GaAs:Ge ([Ge] = 2.2×10¹³ cm⁻³, ε = +0.5%)
functional: effective-mass theory with HSE06 parameters and dopant level
binding energy (BE): 26.8 meV
⟨r²⟩^(1/2): 3.57 nm